* ordered Mg$_{0.25}$Zn$_{0.75}$Se (No. 215), Pd dopant on a Mg site (PdMg), alloy with ordered site occupancies: DFT (r2SCAN) Pd–Se nearest-neighbour bond length for charge 0 2.51 Å, Δr(Pd) from the lattice site, q = 0 0.21 Å, Pd–Se nearest-neighbour bond length for charge -1 2.54 Å, Δr(Pd) from the lattice site, q = -1 0.02 Å